Simulation summary

hydroxylated monoclinic ZrO2(-111) with 4.5 bridging OH nm⁻², reaction O-H* + Ru(tmm)(CO)3 → O-Ru(CO)3(tmm·H)* (Ru(tmm)(CO)3 = tricarbonyl(trimethylenemethane)ruthenium) at a full inhibitor layer of acetic acid (bound by AcOH + OH* → C2H3O2* + H2O; 4.5 per nm²), less one molecule per cell,, 1.33 nm² supercell, gas pressure 10 Pa
functional: transition-state theory on optB88-vdW//r2SCAN+rVV10
remark: not checked against measurements; the product can fall back, so it assumes a further step that takes 1 s; with estimated vibrations
log10 of the net rate per site in s⁻¹ at 150 °C, ignoring competing reactions: -13.4
log10 of the net rate per site in s⁻¹ at 250 °C, ignoring competing reactions: -13.4
log10 of the net rate per site in s⁻¹ at 350 °C, ignoring competing reactions: -13.4

amorphous TiO2 with 4.1 OH per nm², reaction [C4H10O3P]* + Ru(tmm)(CO)3 → [C4H10O3P]Ru(tmm)(CO)2* + CO (Ru(tmm)(CO)3 = tricarbonyl(trimethylenemethane)ruthenium) at a full inhibitor layer of butylphosphonic acid (bound by BuPO3H2 + OH* → PC4H10O3* + H2O; 3.4 per nm²), less one molecule per cell,, 1.46 nm² cell, gas at 10 Pa
functional: transition-state theory on r2SCAN+rVV10
remark: not checked against measurements; a lower path may exist; a spectator ligand has slipped on or left its metal; from a constrained structure, not a true saddle; one patch of a glass that a learned potential made; the constraint may raise the top; the reference layer relaxed to a lower form; the true top may be higher; with estimated vibrations
log10 of the net rate per site in s⁻¹ at 150 °C, ignoring competing reactions: -18.3
log10 of the net rate per site in s⁻¹ at 250 °C, ignoring competing reactions: -15.0
log10 of the net rate per site in s⁻¹ at 350 °C, ignoring competing reactions: -12.7

Cu (111), bare, reaction HexSH → C6H13S* + H* (by S-H scission; HexSH = hexanethiol), 0.88 nm² supercell, gas pressure 10 Pa
functional: transition-state theory on optB88-vdW//r2SCAN+rVV10
remark: r2SCAN+rVV10 missed its lab check on sticking probabilities; assumes that the H is carried off; crowded by its periodic images
log10 of the net rate per site in s⁻¹ at 150 °C, ignoring competing reactions: 4.4
log10 of the net rate per site in s⁻¹ at 250 °C, ignoring competing reactions: 4.3
log10 of the net rate per site in s⁻¹ at 350 °C, ignoring competing reactions: 4.3
log10 of the net rate per site in s⁻¹ at 450 °C, ignoring competing reactions: 4.1

Mo (110), bare, reaction Mo(NtBu)2(NMe2)2 → Mo(NtBu)(NMe2)2* + NtBu* (Mo(NtBu)2(NMe2)2 = bis(tert-butylimido)bis(dimethylamido)molybdenum) at a full inhibitor layer of aniline (bound by aniline → C6H6N* + ½ H2; 2.6 per nm²), less one molecule per cell,, 1.54 nm² supercell, gas pressure 10 Pa
functional: transition-state theory on optB88-vdW//r2SCAN+rVV10
remark: not checked against measurements; the product can fall back, so it assumes a further step that takes 1 s; with estimated vibrations
log10 of the net rate per site in s⁻¹ at 150 °C, ignoring competing reactions: -25.2
log10 of the net rate per site in s⁻¹ at 250 °C, ignoring competing reactions: -24.1
log10 of the net rate per site in s⁻¹ at 350 °C, ignoring competing reactions: -23.3

a-Al2O3 (7.2 OH/nm²), reaction Hf(MeCp)2Me2 → Hf(MeCp)2Me* + Me* (Hf(MeCp)2Me2 = dimethylbis(methylcyclopentadienyl)hafnium), 2.22 nm² supercell, gas pressure 10 Pa
functional: transition-state theory on HSE06-D3(BJ)//r2SCAN+rVV10
remark: r2SCAN+rVV10 missed its lab check on sticking probabilities; a lower path may exist; includes a surface proton's move; one patch of a glass that a learned potential made; the product can fall back, so it assumes a further step that takes 1 s; the slab has a lower form; with estimated vibrations
log10 of the net rate per site in s⁻¹ at 150 °C, ignoring competing reactions: -10.1
log10 of the net rate per site in s⁻¹ at 250 °C, ignoring competing reactions: -11.2
log10 of the net rate per site in s⁻¹ at 350 °C, ignoring competing reactions: -12.0
log10 of the net rate per site in s⁻¹ at 450 °C, ignoring competing reactions: -12.5

a-SiO2 (4.1 OH/nm²), reaction O-H* + Ru(PhEt)(Et-chd) → O-Ru(PhEt)(Et-chd·H)* (Ru(PhEt)(Et-chd) = (1-ethyl-1,4-cyclohexadiene)(ethylbenzene)ruthenium) at a full inhibitor layer of butylphosphonic acid (bound by BuPO3H2 + OH* → PC4H10O3* + H2O; 3.4 per nm²), 1.45 nm² supercell, gas pressure 10 Pa
functional: transition-state theory on rev-vdW-DF2//r2SCAN+rVV10
remark: not checked against measurements; a structure isn't fully relaxed; from a constrained structure, not a true saddle; one patch of a glass that a learned potential made; the final products' energy is unknown; the slab has a lower form; with estimated vibrations
log10 of the net rate per site in s⁻¹ at 150 °C, ignoring competing reactions: -74.2
log10 of the net rate per site in s⁻¹ at 250 °C, ignoring competing reactions: -60.4
log10 of the net rate per site in s⁻¹ at 350 °C, ignoring competing reactions: -51.1

a-Ta2O5 (4.7 OH/nm²), reaction [C4H9O3P]H* + Ru(EtCp)2 → [C4H9O3P]Ru(EtCp)* + EtCpH (Ru(EtCp)2 = bis(ethylcyclopentadienyl)ruthenium) at a full inhibitor layer of butylphosphonic acid (bound by BuPO3H2 + OH* → PC4H10O3* + H2O; 4.7 per nm²), less one molecule per cell,, 1.27 nm² supercell, gas pressure 10 Pa
functional: transition-state theory on ωB97M-V//r2SCAN+rVV10
remark: not checked against measurements; from a constrained structure, not a true saddle; one patch of a glass that a learned potential made; the reference layer relaxed to a lower form; the separated products may be too high; the slab has a lower form; with estimated vibrations
log10 of the net rate per site in s⁻¹ at 150 °C, ignoring competing reactions: -17.3
log10 of the net rate per site in s⁻¹ at 250 °C, ignoring competing reactions: -13.2
log10 of the net rate per site in s⁻¹ at 350 °C, ignoring competing reactions: -10.4

a-MoO3 surface (4.1 OH nm⁻²) representing the native oxide of molybdenum, reaction Ru(dmpd)2 → C14H21Ru* + H* (by C-H scission; Ru(dmpd)2 = bis(2,4-dimethylpentadienyl)ruthenium), 1.46 nm² supercell, gas pressure 10 Pa
functional: transition-state theory on r2SCAN+rVV10
remark: this method missed its lab check on sticking probabilities; a by-product's leaving isn't counted; a structure isn't fully relaxed; from a constrained structure, not a true saddle; includes a surface proton's move; its electronic state is in doubt; one patch of a glass that a learned potential made; the product can fall back, so it assumes a further step that takes 1 s; with estimated vibrations
log10 of the net rate per site in s⁻¹ at 150 °C, ignoring competing reactions: -16.7
log10 of the net rate per site in s⁻¹ at 250 °C, ignoring competing reactions: -16.3
log10 of the net rate per site in s⁻¹ at 350 °C, ignoring competing reactions: -16.6
log10 of the net rate per site in s⁻¹ at 450 °C, ignoring competing reactions: -16.8

Ru (0001), bare, reaction [C6H15O3Si]* + HfI4 → I* + [C6H15O3Si]HfI3* at a full inhibitor layer of trimethoxy(propyl)silane (bound by Si(nPr)(OMe)3 → SiC6H15O3* + ½ H2; 1.9 per nm²), 1.57 nm² supercell, gas pressure 10 Pa
functional: transition-state theory on optB88-vdW//r2SCAN+rVV10
remark: not checked against measurements; from a constrained structure, not a true saddle; other bonds change too; the top may be a constrained point on the way into the layer; with estimated vibrations
log10 of the net rate per site in s⁻¹ at 150 °C, ignoring competing reactions: 4.0
log10 of the net rate per site in s⁻¹ at 250 °C, ignoring competing reactions: 3.9
log10 of the net rate per site in s⁻¹ at 350 °C, ignoring competing reactions: 3.5

N-MoF5* on AlN(0001) (surface Al terminated by 75% NH2 and 25% NH3), formed by reaction of MoF6 with N-H* and elimination of HF, reaction MoF5* + H2 → MoHF4* + HF, 1.00 nm² supercell, gas pressure 10 Pa
functional: transition-state theory on rev-vdW-DF2//r2SCAN+rVV10
remark: not checked against measurements; a lower path may exist; the adsorbed by-product has given its proton to another atom; the polar slab has an unscreened field; the precursor's own reaction is doubtful; the reference surface relaxed to a lower form
log10 of the net rate per site in s⁻¹ at 150 °C, ignoring competing reactions: -13.4
log10 of the net rate per site in s⁻¹ at 250 °C, ignoring competing reactions: -10.5
log10 of the net rate per site in s⁻¹ at 350 °C, ignoring competing reactions: -8.6
log10 of the net rate per site in s⁻¹ at 450 °C, ignoring competing reactions: -7.2

Cu2O(100) with 5.6 bridging OH per nm² (a model of copper's native oxide), carrying the product of Ru(EtCp)2 → C14H17Ru* + H* (by C-H scission, and then H2O leaves to the gas, taking the surface's OH with it), reaction Ru(EtCp)(C7H8)* + H2 → RuH(C7H8)* + EtCpH, 1.43 nm² supercell, gas pressure 10 Pa
functional: transition-state theory on rev-vdW-DF2//r2SCAN+rVV10
remark: not checked against measurements; the precursor's own reaction is doubtful; the reference surface relaxed to a lower form; the surface rearranged as it relaxed
log10 of the net rate per site in s⁻¹ at 150 °C, ignoring competing reactions: -20.7
log10 of the net rate per site in s⁻¹ at 250 °C, ignoring competing reactions: -15.2
log10 of the net rate per site in s⁻¹ at 350 °C, ignoring competing reactions: -11.6
log10 of the net rate per site in s⁻¹ at 450 °C, ignoring competing reactions: -9.3

bare TiN(100), reaction Ru(chd)(CO)3 → C9H7O3Ru* + H* (by C-H scission, with the H going to the surface's N; Ru(chd)(CO)3 = tricarbonyl(1,3-cyclohexadiene)ruthenium), 1.16 nm² cell, gas at 10 Pa
functional: transition-state theory on optB88-vdW//r2SCAN+rVV10
remark: r2SCAN+rVV10 missed its lab check on sticking probabilities; the product can fall back, so it assumes a further step that takes 1 s; with estimated vibrations
log10 of the net rate per site in s⁻¹ at 150 °C, ignoring competing reactions: -12.9
log10 of the net rate per site in s⁻¹ at 250 °C, ignoring competing reactions: -13.3
log10 of the net rate per site in s⁻¹ at 350 °C, ignoring competing reactions: -13.6
log10 of the net rate per site in s⁻¹ at 450 °C, ignoring competing reactions: -13.8

a-HfO2 (6.7 OH/nm²), reaction [C5H7O2]* + Hf(NMe2)4 → NMe2* + [C5H7O2]Hf(NMe2)3* (Hf(NMe2)4 = tetrakis(dimethylamido)hafnium) at a full inhibitor layer of acetylacetone (enol) (bound by Hacac + OH* → C5H7O2* + H2O; 3.3 per nm²), less one molecule per cell,, 1.19 nm² supercell, gas pressure 10 Pa
functional: transition-state theory on HSE06-D3(BJ)//r2SCAN+rVV10
remark: not checked against measurements; from a constrained structure, not a true saddle; one patch of a glass that a learned potential made; other bonds change too; the constraint may raise the top; the product can fall back, so it assumes a further step that takes 1 s; with estimated vibrations
log10 of the net rate per site in s⁻¹ at 150 °C, ignoring competing reactions: -21.8
log10 of the net rate per site in s⁻¹ at 250 °C, ignoring competing reactions: -20.7
log10 of the net rate per site in s⁻¹ at 350 °C, ignoring competing reactions: -20.7

(2×1)-reconstructed Si(100) with each dimer capped by one OH and one H (OH groups all on the same side of the row), reaction Si-H* + SiMe3(NMe2) → Si-SiMe3* + HNMe2 (SiMe3(NMe2) = (dimethylamino)trimethylsilane), 1.18 nm² supercell, gas pressure 10 Pa
functional: transition-state theory on rev-vdW-DF2//r2SCAN+rVV10
remark: this method missed its lab check on sticking probabilities; with estimated vibrations
log10 of the net rate per site in s⁻¹ at 150 °C, ignoring competing reactions: -12.0
log10 of the net rate per site in s⁻¹ at 250 °C, ignoring competing reactions: -10.2
log10 of the net rate per site in s⁻¹ at 350 °C, ignoring competing reactions: -8.9
log10 of the net rate per site in s⁻¹ at 450 °C, ignoring competing reactions: -8.0

W (110), bare, reaction [CHO2]* + MoCl5 → Cl* + [CHO2]MoCl4* at a full inhibitor layer of HCOOH (bound by HCOOH → CHO2* + ½ H2; 7.4 per nm²), 1.48 nm² supercell, gas pressure 10 Pa
functional: transition-state theory on r2SCAN+rVV10
remark: not checked against measurements; the product can fall back, so it assumes a further step that takes 1 s; with estimated vibrations
log10 of the net rate per site in s⁻¹ at 250 °C, ignoring competing reactions: -4.3
log10 of the net rate per site in s⁻¹ at 400 °C, ignoring competing reactions: -3.6
log10 of the net rate per site in s⁻¹ at 550 °C, ignoring competing reactions: -5.1

amorphous Si3N4 with 4.3 NH2 and 4.3 NH per nm², reaction Mo(CO)6 → MoC6O6(NH2)* (in which the surface's Si-N bond parts, with what it took from the surface in brackets) at a full inhibitor layer of butanoic acid (bound by nPrCOOH + NH2* → C4H7O2* + NH3; 4.3 per nm²), 1.16 nm² cell, gas at 10 Pa
functional: transition-state theory on rev-vdW-DF2//r2SCAN+rVV10
remark: not checked against measurements; an unconfirmed saddle; its edge-sharing tetrahedra may be unusually reactive; one patch of a glass that a learned potential made; the product can fall back, so it assumes a further step that takes 1 s; the slab has a lower form; with estimated vibrations
log10 of the net rate per site in s⁻¹ at 150 °C, ignoring competing reactions: -25.1
log10 of the net rate per site in s⁻¹ at 250 °C, ignoring competing reactions: -22.1
log10 of the net rate per site in s⁻¹ at 350 °C, ignoring competing reactions: -20.7